- bare Mo(110), surface Mo atom (bonded to H and 10 Mo; level with the adsorbate-free surface's top heavy atom; one of 2 alike) beside reacted SiH2(NEt2)2 (split into C8H21N2Si (on Mo) and H (on Mo)), coverage 0.65 per nm²: PBEsol ΔSCF on r2SCAN+rVV10 geometries (remark: its lab check passed, but had no case like this; other products may be lower) Mo 3d5/2 BE (vs. EF, one-point calibration to experiment) 227.66 eV, binding energy offset of the molybdenum 3d5/2 photoemission peak from the substrate's own peak -0.24 eV